Computed values

With vdW-DF2, we obtain for WSnS3Te (110) (space group Imm2, #44) (thickness t = 10.5 Å) an E_vac − EF of 5.20 eV.
With BEEF-vdW, we obtain for neutral Cu on the Pt site (site 3 of 4) in WPt9Cu2 (space group P4/mmm, #123) (supercell of 48 atoms) a DOS near EF (about ±0.4 eV) of 0.899 states/eV per atom.
With r2SCAN-L, we obtain for a neutral vacant In site (next to 5 Pd and 3 Pt) in PtPd3In4 (space group R-3m, #166) (supercell of 32 atoms) a DOS near EF (about ±0.4 eV) of 0.358 states/eV per atom.
Calculations on a S-for-Cl substitution in Cu2OCl2 (space group Fddd, #70) (25% S doping) with SCAN yield a DOS near EF (about ±0.4 eV) of 0.521 states/eV per atom.
With DFT-HSE06, we obtain for Rb4OBr2 (100) (space group I4/mmm, #139) (thickness t = 13.5 Å) a surface energy σ of 0.15 J/m2.
Calculations on ScRhCuSi2 (space group I-4m2, #119) with DFT-PBEsol yield a DOS near EF (about ±0.4 eV) of 0.574 states/eV per atom.
Calculations on Ag2SnS2Te (100) (space group Cmc21, #36) (thickness t = 6.1 Å) with HISS yield a calculated Eg (direct) of 2.671 eV.
Calculations on the (100) surface of Fe3Ir (space group Pmmn) (4.0 Å film) with DFT-HSE06 yield a calculated bandgap of 0.00 eV.
Calculations on MgLaSn (space group P31m) with DFT-PBEsol yield a DOS near EF (about ±0.4 eV) of 0.778 states/eV per atom.
Calculations on a sheet of Zr3Ti2S10 (space group C2/m, #12) (1 ML) with MS1 yield a conduction band minimum below the vacuum level of 5.51 eV.
Calculations on cubic calcium hexafluorozirconate (110) (thickness t = 12.0 Å) with r2SCAN+D3(BJ) yield a conduction band minimum below the vacuum level of 2.80 eV.
With DFT (LDA), we obtain for Mn2Al (101) (space group I4/mmm, #139) (thickness t = 10.5 Å) (remark: doubtful) an E_vac − EF of 4.42 eV.
Calculations on RuIr (space group P-3m1, #164) with DFT-PBEsol yield a DOS near EF (about ±0.2 eV) of 0.867 states/eV per atom and an average vF of 5.232 10⁵ m/s.
With PET-OMAD-S (machine-learned potential), we obtain for Cd3Hg2Se2Te3 (space group Cm, #8) an atomic volume of 31.9 Å³/atom.
Calculations on In3Sn (space group Pm-3m) with PET-OMat-S (machine-learned potential) yield an atomic volume of 27.7 Å³/atom.
With DFT-PBEsol, we obtain for a (001) film of MnAl2Ge (around 8 Å in thickness, indices relative to the ordered structure's axes, outermost Al exchanged for Tl) a DOS near EF (about ±0.2 eV) of 0.713 states/eV per atom, a spin polarization ratio near the Fermi energy of -61.49 % and a largest on-site spin moment of 2.344 μB.